Calculated properties

| Formula | Theory | Remark | Result |
|---|---|---|---|
| WS2 on Mo0.75W0.25S2 | r2SCAN+rVV10 with HSE06 band edges | this method failed a lab check: barrier for holes | VBO (Mo₀.₇₅W₀.₂₅S₂ relative to WS₂) -0.289 eV |
| film of cubic V₃Si(111) on full-Heusler Co₂FeAl(111) | r2SCAN+rVV10 | - | work of separation per unit area 5.91 J/m²; d_min (film–substrate) 2.18 Å; contact potential difference Φ(V₃Si) − Φ(Co₂FeAl) -0.0678 eV |
| cubic Cu₃VS₄(100)/kesterite-type Cu₂ZnSnS₄(001) heterostructure | r2SCAN+rVV10 with HSE06 band edges | - | VBO (Cu₃VS₄ relative to Cu₂ZnSnS₄) -0.715 eV; CBO (Cu₃VS₄ relative to Cu₂ZnSnS₄) -0.0429 eV |
| film of face-centered cubic Al(110) on monoclinic HfZrO₄(001) [ferroelectric hafnia (100)], fit 4 | r2SCAN+rVV10 | this method failed a lab check: work of separation | work of separation per unit area 1.23 J/m² |